Simulation summary

At the SevenNet-l3i5 (machine-learned potential) level, La4PAs3 (space group Cmmm) shows a formation energy of -1.61 eV per atom.